First-principles data

crystal	space group	method	remark	result
W₃CuAl₂	P2/m	EAM (force field)	-	mean atomic volume 16 Å3/atom
HgZn₃TeSe₃	Pm	DFT-HSE06	without LO-TO splitting	highest phonon wavenumber at q = 0 (without LO–TO splitting) 213 cm^-1